compound, space group, case, method, remark, result
Cd2Hg2SeS2Te, Pm, uniaxially strained by +2% along [010], Stillinger-Weber (force field), without LO-TO splitting, highest phonon wavenumber at q = 0 (without LO–TO splitting) 353 cm⁻¹
CdYZn4, P6/mmm, -, WC, -, N(E) within ~0.2 eV of EF 0.463 states/eV per atom
RbZnBi, P-6m2, -, DFT-LDA, -, formation enthalpy -0.3 eV per atom
YSi2, P6/mmm, uniaxially strained by +2.4% along [1-100], SCAN+rVV10, doubtful, strain energy per atom -7.265 meV/atom